First-principles data

When the reaction Al(EtCp)Cl* → Al(EtCp)* + Cl* on Al-terminated NiAl(100) is calculated with rev-vdW-DF2, the aluminum-chlorine distance in the activated complex (bond being broken) is 3.09 Å, the ν_imag of the transition state (magnitude, slab frozen) is 78 1/cm, the net Bader charge of the adsorbate at the transition state is -3.35 e and the ZPE correction to Ea,fwd is -0.02 eV.